With r²SCAN+rVV10, we obtain for a free-standing (100) slab of polar orthorhombic (Pca21) ZrO2 with 6 cation layers (polar axis c, 1×2 cell, bare, doped with 1 Ba for Zr and 1 O vacancy per 51 Å² cell, dopants in the second cation layer) (remark: not checked against measurements; includes a lasting rearrangement of the host; the k-mesh can miss a band edge) an ionization energy of the surface near the dopants of 7.59 eV, an ionisation potential of the surface furthest from the dopants of 7.58 eV, an electron affinity Eea of the film face nearer the dopant atoms of 3.57 eV, an electron affinity (E_vac − EC), far face of 3.56 eV and a calculated band gap Eg (counting any surface states) of 4.02 eV.

With r²SCAN+rVV10, we obtain for the 10-cation-layer free-standing (11-20) slab of hexagonal wurtzite GaN (P63mc) (with 3 H2O taken up on each face per 29 Å² cell) (remark: the same calculation in HSE06 missed its lab check; sensitive to the arrangement of H; the k-mesh can miss a band edge) an IP (bulk VBM, average of both sides) of 5.69 eV.

With r²SCAN+rVV10, we obtain for an isolated TiO2(001) slab of 6 cation planes built from the α-PbO2-like Pbcn phase (indexed on a 4.5 × 5.5 × 4.9 Å cell, 2×1 cell, with 5 H2O taken up on each face per 50 Å² cell) (remark: the same calculation in HSE06 missed its lab check; some molecules are loosely bound and turn easily; sensitive to the arrangement of H; the k-mesh can miss a band edge) an IP (bulk VBM, average of both sides) of 6.70 eV.

With one-shot HSE06 on r²SCAN+rVV10 orbitals and geometries, we obtain for a freestanding (100)-oriented nonpolar Pbcn Hf0.5Zr0.5O2 thin film with a thickness of 6 cation layers (indexed on a 4.9 × 5.7 × 5.2 Å cell, Hf and Zr in alternate planes, at -3% biaxial strain, bare) (remark: this method missed its lab check; it may have no barrier to the lower form; only metastable; the k-mesh can miss a band edge) an E_vac − E_VBM(bulk) on the side with the higher vacuum level of 8.80 eV and a bulk-based ionization potential (IP) of the surface with lower E_vac of 8.55 eV.

With r²SCAN+rVV10, we obtain for a free-standing (100) slab of polar orthorhombic (Pca21) HfO2 with 6 cation layers (polar axis c, 1×2 cell, bare, doped with 2 In for Hf and 1 O vacancy per 51 Å² cell, dopants in the outermost cation layer) (remark: not checked against measurements; the doped film is only metastable; the k-mesh can miss a band edge) an ionization energy of the surface near the dopants of 7.53 eV, an ionisation potential of the surface furthest from the dopants of 7.67 eV, an electron affinity Eea of the film face nearer the dopant atoms of 4.59 eV, an electron affinity (E_vac − EC), far face of 4.73 eV and a calculated band gap Eg (counting any surface states) of 2.94 eV.

With r²SCAN+rVV10, we obtain for a free-standing (001) slab of polar orthorhombic (Pca21) Hf0.5Zr0.5O2 with 6 cation layers (polar axis c, Hf and Zr in alternate planes, 1×2 cell, with 2 × (OH⁻ added on the positive face and H⁺ added on the negative face), doped with 2 Lu for Hf and 1 O vacancy per 53 Å² cell, dopants in the outermost cation layer at the polarization's positive face) (remark: not checked against measurements; includes a lasting rearrangement of the host; sensitive to the arrangement of H; the k-mesh can miss a band edge; 4f levels left out) an IE (positive polar face) of 6.94 eV, an ionisation potential at the negatively polarised face of 5.47 eV, an electron affinity E_vac − EC on the side with positive bound polarization charge of 3.14 eV, an electron affinity E_vac − EC on the side with negative bound polarization charge of 1.68 eV and a calculated band gap Eg (counting any surface states) of 3.80 eV.

With r²SCAN+rVV10, we obtain for a free-standing (10-10) film of 6 cation layers cut from wurtzite (P63mc) ZnO (2×1 cell, bare, doped with 1 Be for Zn per 34 Å² cell, dopants in the second cation layer) (remark: not checked against measurements; the k-mesh can miss a band edge) an ionization energy of the surface near the dopants of 5.97 eV, an ionisation potential of the surface furthest from the dopants of 5.91 eV, an electron affinity Eea of the film face nearer the dopant atoms of 4.82 eV, an electron affinity (E_vac − EC), far face of 4.76 eV and a calculated band gap Eg (counting any surface states) of 1.16 eV.

Calculations on an isolated GeO2(110) slab of 4 cation planes built from the α-PbO2-like Pbcn phase (indexed on a 4.3 × 5.3 × 4.8 Å cell, with 3 H2O taken up on each face per 33 Å² cell) with one-shot HSE06 on r²SCAN+rVV10 orbitals and geometries (remark: this method missed its lab check; some molecules are loosely bound and turn easily; sensitive to the arrangement of H; the k-mesh can miss a band edge) yield an IP (bulk VBM, average of both sides) of 8.71 eV.

Calculations on a free-standing (001) slab of polar orthorhombic (Pca21) ZrO2 with 6 cation layers (polar axis c, 1×2 cell, with 2 × (OH⁻ added on the positive face and H⁺ added on the negative face), doped with 2 Dy for Zr and 1 O vacancy per 53 Å² cell, dopants in the outermost cation layer at the polarization's positive face) with r²SCAN+rVV10 (remark: not checked against measurements; includes a lasting rearrangement of the host; sensitive to the arrangement of H; the k-mesh can miss a band edge; 4f levels left out) yield an IE (positive polar face) of 6.69 eV, an ionisation potential at the negatively polarised face of 5.52 eV, an electron affinity E_vac − EC on the side with positive bound polarization charge of 2.87 eV, an electron affinity E_vac − EC on the side with negative bound polarization charge of 1.70 eV and a calculated band gap Eg (counting any surface states) of 3.82 eV.

Calculations on a freestanding (111)-oriented cubic fluorite CeO2 (Fm-3m) film 6 cation layers thick (1×2 cell, bare) with r²SCAN+rVV10 (remark: the same calculation in HSE06 missed its lab check; the k-mesh can miss a band edge) yield an IP (bulk VBM, average of both sides) of 6.68 eV.

With r²SCAN+rVV10, we obtain for a freestanding ZrO2 membrane with (211) faces and 5 cation layers, derived from the antipolar orthorhombic Pbca polymorph (indexed on a 10.1 × 5.3 × 5.1 Å cell, at -3% biaxial strain, bare) (remark: not checked against measurements; the k-mesh can miss a band edge) an ionisation energy (mean of both faces) of 7.00 eV, an electron affinity E_vac − EC (avg. of both sides) of 2.63 eV and a calculated band gap Eg (counting any surface states) of 4.38 eV.

With r²SCAN+rVV10, we obtain for a free-standing (-111) film of 6 cation layers cut from monoclinic (P21/c) ZrO2 (2×1 cell, bare, doped with 1 Si for Zr per 89 Å² cell, dopants in the outermost cation layer) (remark: not checked against measurements; the k-mesh can miss a band edge) an ionization energy of the surface near the dopants of 7.24 eV, an ionisation potential of the surface furthest from the dopants of 6.84 eV, an electron affinity Eea of the film face nearer the dopant atoms of 3.34 eV, an electron affinity (E_vac − EC), far face of 2.94 eV and a calculated band gap Eg (counting any surface states) of 3.90 eV.

With r²SCAN+rVV10, we obtain for a free-standing (001) film of 6 cation layers cut from monoclinic (P21/c) HfO2 (2×1 cell, bare, doped with 2 Dy for Hf and 1 O vacancy per 53 Å² cell, dopants in the middle layers) (remark: not checked against measurements; the k-mesh can miss a band edge; 4f levels left out) a depth of the valence band maximum below the higher of the two surface vacuum levels of 7.41 eV, an ionisation energy I measured to the lower of the slab's two vacuum levels of 6.93 eV, an electron affinity (EA) at the higher-vacuum-level face of 3.81 eV, an EA (lower-vacuum-level face) of 3.33 eV and a calculated band gap Eg (counting any surface states) of 3.60 eV.

Calculations on an unsupported (111) nanosheet comprising 6 cationic layers of m-ZrO2 (P21/c) (bare, doped with 1 Ti for Zr per 49 Å² cell, dopants in the middle layers) with r²SCAN+rVV10 (remark: not checked against measurements; the k-mesh can miss a band edge) yield a depth of the valence band maximum below the higher of the two surface vacuum levels of 7.11 eV, an ionisation energy I measured to the lower of the slab's two vacuum levels of 6.91 eV, an electron affinity (EA) at the higher-vacuum-level face of 3.86 eV, an EA (lower-vacuum-level face) of 3.66 eV and a calculated band gap Eg (counting any surface states) of 3.26 eV.

With one-shot HSE06 on r²SCAN+rVV10 orbitals and geometries, we obtain for a free-standing (111) film of 6 cation layers cut from monoclinic (P21/c) Hf0.5Zr0.5O2 (Hf and Zr in alternate planes, bare, doped with 2 Y for Hf and 1 O vacancy per 49 Å² cell, dopants in the outermost cation layer) (remark: not checked against measurements; the k-mesh can miss a band edge) an ionization energy of the surface near the dopants of 7.45 eV, an ionisation potential of the surface furthest from the dopants of 7.80 eV, an electron affinity Eea of the film face nearer the dopant atoms of 2.09 eV, an electron affinity (E_vac − EC), far face of 2.44 eV and a calculated band gap Eg (counting any surface states) of 5.36 eV.

With r²SCAN+rVV10, we obtain for a t-ZrO2 (101) slab in vacuum (P42/nmc, 6 cation layers) (indexed on a 3.6 × 3.6 × 5.2 Å cell, with 2 H2O taken up on each face, doped with 1 Al for Zr and 1 interstitial H per 45 Å² cell, dopants in the middle layers) (remark: not checked against measurements; the doped film is only metastable; sensitive to the arrangement of H; the k-mesh can miss a band edge) a depth of the valence band maximum below the higher of the two surface vacuum levels of 6.80 eV, an ionisation energy I measured to the lower of the slab's two vacuum levels of 6.69 eV, an electron affinity (EA) at the higher-vacuum-level face of 2.38 eV, an EA (lower-vacuum-level face) of 2.26 eV and a calculated band gap Eg (counting any surface states) of 4.42 eV.

Calculations on an unsupported (-111) nanosheet comprising 6 cationic layers of m-ZrO2 (P21/c) (with 2 H2O taken up on each face, doped with 1 La for Zr and 1 interstitial H per 44 Å² cell, dopants in the middle layers) with r²SCAN+rVV10 (remark: not checked against measurements; sensitive to the arrangement of H; the k-mesh can miss a band edge) yield a depth of the valence band maximum below the higher of the two surface vacuum levels of 6.66 eV, an ionisation energy I measured to the lower of the slab's two vacuum levels of 6.30 eV, an electron affinity (EA) at the higher-vacuum-level face of 2.72 eV, an EA (lower-vacuum-level face) of 2.36 eV and a calculated band gap Eg (counting any surface states) of 3.95 eV.

With one-shot HSE06 on r²SCAN+rVV10 orbitals and geometries, we obtain for a free-standing (101) slab of polar orthorhombic (Pca21) HfO2 with 8 cation layers (polar axis c, with 4 H2O taken up on each face per 36 Å² cell) (remark: this method missed its lab check; it may have no barrier to the lower form; some molecules are loosely bound and turn easily; sensitive to the arrangement of H; only metastable; the k-mesh can miss a band edge) a bulk-based ionization potential (IP) of the negative polar face of 7.60 eV.

With r²SCAN+rVV10, we obtain for a free-standing (100) slab of polar orthorhombic (Pca21) HfO2 with 6 cation layers (polar axis c, 1×2 cell, bare, doped with 1 Mg for Hf and 1 O vacancy per 51 Å² cell, dopants in the outermost cation layer) (remark: not checked against measurements; the doped film is only metastable; the k-mesh can miss a band edge) an ionization energy of the surface near the dopants of 7.57 eV, an ionisation potential of the surface furthest from the dopants of 7.57 eV, an electron affinity Eea of the film face nearer the dopant atoms of 3.39 eV, an electron affinity (E_vac − EC), far face of 3.39 eV and a calculated band gap Eg (counting any surface states) of 4.18 eV.

Calculations on a free-standing (110) film of 6 cation layers cut from rutile (P42/mnm) SnO2 (2×1 cell, bare, doped with 1 Zn for Sn and 1 O vacancy per 43 Å² cell, dopants in the middle layers) with one-shot HSE06 on r²SCAN+rVV10 orbitals and geometries (remark: not checked against measurements; the k-mesh can miss a band edge) yield an ionisation energy (mean of both faces) of 8.62 eV, an electron affinity E_vac − EC (avg. of both sides) of 6.39 eV and a calculated band gap Eg (counting any surface states) of 2.23 eV.

Calculations on a free-standing (001) film of 4 cation layers cut from θ (C2/m) Al2O3 (indexed on a 11.8 × 2.9 × 5.6 Å cell, bare) with one-shot HSE06 on r²SCAN+rVV10 orbitals and geometries (remark: this method missed its lab check; it may have no barrier to the lower form; only metastable; the k-mesh can miss a band edge) yield an E_vac − E_VBM(bulk) on the side with the higher vacuum level of 10.73 eV and a bulk-based ionization potential (IP) of the surface with lower E_vac of 8.36 eV.

With one-shot HSE06 on r²SCAN+rVV10 orbitals and geometries, we obtain for a free-standing (100) AlN slab (bct, P42/mnm) comprising 6 cation layers (indexed on a 5.3 × 5.3 × 3.1 Å cell, 2×1 cell, with 2 H2O taken up on each face per 33 Å² cell) (remark: this method missed its lab check; sensitive to the arrangement of H; the k-mesh can miss a band edge) an IP (bulk VBM, average of both sides) of 7.16 eV.

Calculations on a t-ZrO2 (101) slab in vacuum (P42/nmc, 6 cation layers) (indexed on a 3.6 × 3.6 × 5.2 Å cell, bare, doped with 2 Lu for Zr and 1 O vacancy per 45 Å² cell, dopants in the outermost cation layer) with r²SCAN+rVV10 (remark: not checked against measurements; the k-mesh can miss a band edge; 4f levels left out) yield an ionization energy of the surface near the dopants of 6.62 eV, an ionisation potential of the surface furthest from the dopants of 6.93 eV, an electron affinity Eea of the film face nearer the dopant atoms of 2.57 eV, an electron affinity (E_vac − EC), far face of 2.87 eV and a calculated band gap Eg (counting any surface states) of 4.06 eV.

With one-shot HSE06 on r²SCAN+rVV10 orbitals and geometries, we obtain for a free-standing (-111) film of 6 cation layers cut from monoclinic (P21/c) ZrO2 (with 2 H2O taken up on each face, doped with 2 Gd for Zr and 1 O vacancy per 44 Å² cell, dopants in the second cation layer) (remark: not checked against measurements; sensitive to the arrangement of H; the k-mesh can miss a band edge; 4f levels left out) an ionization energy of the surface near the dopants of 6.96 eV, an ionisation potential of the surface furthest from the dopants of 7.35 eV, an electron affinity Eea of the film face nearer the dopant atoms of 1.51 eV, an electron affinity (E_vac − EC), far face of 1.90 eV and a calculated band gap Eg (counting any surface states) of 5.44 eV.

With r²SCAN+rVV10, we obtain for an unsupported (110) slab of rutile TiO2 (space group P42/mnm) containing 6 cation layers (2×1 cell, bare, doped with 1 Sr for Ti and 1 O vacancy per 38 Å² cell, dopants in the second cation layer) (remark: not checked against measurements; the k-mesh can miss a band edge) an ionization energy of the surface near the dopants of 8.00 eV, an ionisation potential of the surface furthest from the dopants of 7.66 eV, an electron affinity Eea of the film face nearer the dopant atoms of 5.66 eV, an electron affinity (E_vac − EC), far face of 5.32 eV and a calculated band gap Eg (counting any surface states) of 2.34 eV.

Calculations on a freestanding Hf0.5Zr0.5O2 membrane with (001) faces and 6 cation layers, derived from the antipolar orthorhombic Pbca polymorph (indexed on a 10.0 × 5.2 × 5.1 Å cell, Hf and Zr in alternate planes, bare, doped with 1 Ti for Hf per 53 Å² cell, dopants in the middle layers) with one-shot HSE06 on r²SCAN+rVV10 orbitals and geometries (remark: not checked against measurements; the k-mesh can miss a band edge) yield an ionisation energy (mean of both faces) of 7.83 eV, an electron affinity E_vac − EC (avg. of both sides) of 2.96 eV and a calculated band gap Eg (counting any surface states) of 4.87 eV.

Calculations on an unsupported (110) nanosheet of 10 cation layers taken from cubic rock-salt ZnO (Fm-3m) (2×2 cell, with 5 H2O taken up on each face per 51 Å² cell) with r²SCAN+rVV10 (remark: the same calculation in HSE06 missed its lab check; some molecules are loosely bound and turn easily; sensitive to the arrangement of H; the k-mesh can miss a band edge) yield an IP (bulk VBM, average of both sides) of 5.29 eV.

Calculations on a freestanding (111)-oriented cubic fluorite CeO2 (Fm-3m) film 6 cation layers thick (1×2 cell, bare, doped with 2 Y for Ce and 1 O vacancy per 102 Å² cell, dopants in the outermost cation layer) with r²SCAN+rVV10 (remark: not checked against measurements; the k-mesh can miss a band edge) yield an ionization energy of the surface near the dopants of 6.20 eV, an ionisation potential of the surface furthest from the dopants of 6.51 eV, an electron affinity Eea of the film face nearer the dopant atoms of 4.18 eV, an electron affinity (E_vac − EC), far face of 4.49 eV and a calculated band gap Eg (counting any surface states) of 2.02 eV.

With one-shot HSE06 on r²SCAN+rVV10 orbitals and geometries, we obtain for a free-standing (001) film of 6 cation layers cut from antipolar orthorhombic (Pbca) HfO2 (indexed on a 10.0 × 5.2 × 5.0 Å cell, bare, doped with 1 La for Hf and 1 interstitial H per 52 Å² cell, dopants in the second cation layer) (remark: not checked against measurements; includes a move of the H to the surface; the k-mesh can miss a band edge) an ionization energy of the surface near the dopants of 6.85 eV, an ionisation potential of the surface furthest from the dopants of 7.84 eV, an electron affinity Eea of the film face nearer the dopant atoms of 1.60 eV, an electron affinity (E_vac − EC), far face of 2.59 eV and a calculated band gap Eg (counting any surface states) of 5.25 eV.

With r²SCAN+rVV10, we obtain for an unsupported (001) nanosheet comprising 6 cationic layers of m-HfO2 (P21/c) (2×1 cell, bare, doped with 1 Y for Hf and 1 interstitial H per 53 Å² cell, dopants in the second cation layer) (remark: not checked against measurements; includes a move of the H to the surface; the k-mesh can miss a band edge) an ionization energy of the surface near the dopants of 6.38 eV, an ionisation potential of the surface furthest from the dopants of 7.40 eV, an electron affinity Eea of the film face nearer the dopant atoms of 2.73 eV, an electron affinity (E_vac − EC), far face of 3.75 eV and a calculated band gap Eg (counting any surface states) of 3.65 eV.

Calculations on an isolated SnO2(110) slab of 2 cation planes built from the α-PbO2-like Pbcn phase (indexed on a 4.7 × 5.7 × 5.2 Å cell, bare) with one-shot HSE06 on r²SCAN+rVV10 orbitals and geometries (remark: not checked against measurements; the k-mesh can miss a band edge) yield an ionisation energy (mean of both faces) of 8.48 eV, an electron affinity E_vac − EC (avg. of both sides) of 5.42 eV and a calculated band gap Eg (counting any surface states) of 3.06 eV.

Calculations on a free-standing β-Ga2O3 (100) slab (C2/m phase) with 6 cation layers (indexed on a 12.2 × 3.0 × 5.8 Å cell, 2×1 cell, bare, doped with 1 Si for Ga and 1 N for O per 35 Å² cell, dopants in the second cation layer) with one-shot HSE06 on r²SCAN+rVV10 orbitals and geometries (remark: not checked against measurements; the k-mesh can miss a band edge) yield an ionization energy of the surface near the dopants of 7.29 eV, an ionisation potential of the surface furthest from the dopants of 7.97 eV, an electron affinity Eea of the film face nearer the dopant atoms of 3.69 eV, an electron affinity (E_vac − EC), far face of 4.37 eV and a calculated band gap Eg (counting any surface states) of 3.60 eV.